First-principles data

Crystal; Case; Method; Remark; XPS chemical shift of N 1s relative to nitrogen bonded to 2 C and Sn in gaseous tetrakis(dimethylamino)tin [eV]; Initial-state component of the N 1s chemical shift with respect to N with one Sn and 2 C neighbours in tetrakis(dimethylamido)tin(IV) vapour [eV]; Core-hole screening contribution to the nitrogen 1s shift relative to N bonded to 2 C and Sn in gaseous Sn(NMe2)4 [eV]
bare m-HfO2(-111) surface; "N atom (bonded to 2 C and Sn; one of 2 alike) of intact adsorbed Sn(NMe2)4, coverage 0.76 × 10¹⁴ cm⁻²"; r²SCAN ΔSCF on r²SCAN+rVV10 geometries; not checked against measurements; -0.94; -0.08; -0.86